Computed values

HSE06 run on BN in F-43m, H on N's site, neutral, H relaxed off the site (remark: from a small supercell, whose images affect the defect strongly; rough, as a distortion around the defect is nearly unstable) finished: H–B stretching force constant for the nearest B among the neighbors of H and of its initial site = 30.5 eV/Å², radial force constant for the 2nd to 4th shortest H–B contacts (counting B atoms neighbouring H or its unrelaxed site) = 1.2 eV/Å²